When the Si vacancy in 4H-carborundum (4H polytype, hexagonal (h) Si site, charge +2, no free-carrier scattering, 1e20 defects/cm³, averaged over directions) is calculated with r²SCAN + T-matrix and Boltzmann transport (remark: this method missed its lab check on dopants that give free carriers; the defect's scattering is probably a little low; the change in the bonds probably reaches beyond the atoms calculated; a lower structure may have been missed; this charge state may not be the stable one; sensitive to a small gap between the defect's levels), the lattice thermal conductivity κ_L at 300 K for a boundary mean free path of 20 nm is 21.0 W/(m K), the lattice thermal conductivity κ_L at 300 K for a boundary mean free path of 100 nm is 38.7 W/(m K) and the lattice thermal conductivity κ_L at 300 K for a boundary mean free path of 1000 nm is 64.9 W/(m K).

When the point defect Mg_C in diamond (carbon) (charge +1, 3 unpaired electrons, no free-carrier scattering, 1e20 defects/cm³) is calculated with r²SCAN + T-matrix and Boltzmann transport (remark: this method missed its lab check on dopants that give free carriers; leaves out scattering by the defect's spin or reorientation), the LTC at 300 K with the defect modelled solely by its mass difference ΔM is 1210 W/(m K) and the lattice thermal conductivity at 300 K with defect scattering from force-constant changes only is 649 W/(m K).